We ran HSE06 on In₃Ga₂Al₃P₈ (No. 6) and found that its theoretical largest energy gap near the Fermi level is 2.010 eV and its theoretical E_LUMO − E_HOMO is 2.010 eV. When Tl2ZrBr6 (R-3) is calculated with optB86b-vdW, the theoretical largest energy gap near the Fermi level is 2.504 eV and the theoretical E_LUMO − E_HOMO is 2.504 eV. When a Ge atom occupying a P lattice site in KNbP₂O₈ (No. 15) (1 in every 8 substituted) is calculated with r²SCAN+D3(BJ) (remark: doubtful), the theoretical largest energy gap near the Fermi level is 1.759 eV. When a Sr atom occupying a K lattice site in KLaO₂ (No. 194) (1 in every 8 substituted) is calculated with r2SCAN, the theoretical largest energy gap near the Fermi level is 4.041 eV and the theoretical E_LUMO − E_HOMO is 0.000 eV. We ran DD-r²SCANH on the neutral Se self-interstitial in Cd₅ZnSe₆ (No. 156) (supercell size: 36 atoms) and found that its theoretical largest energy gap near the Fermi level is 1.462 eV and its theoretical E_LUMO − E_HOMO is 1.462 eV. When a Sb atom occupying a P lattice site (site 1 of 6) in In₄Ga₃P₆As (No. 160) (1 in every 18 substituted) is calculated with PBEsol (remark: doubtful: it relaxed to a cell whose proportions differ from the given one's by over 8%), the theoretical largest energy gap near the Fermi level is 0.248 eV and the theoretical E_LUMO − E_HOMO is 0.248 eV. We ran MS-B86bl on Pb₅SnS₂Te₄ (No. 6) and found that its theoretical largest energy gap near the Fermi level is 0.521 eV and its theoretical E_LUMO − E_HOMO is 0.521 eV. We ran TASK on a Pd atom occupying a Ga lattice site in Ga₂S₂Te (No. 109) (1 in every 12 substituted) and found that its theoretical largest energy gap near the Fermi level is 2.257 eV and its theoretical E_LUMO − E_HOMO is 0.209 eV.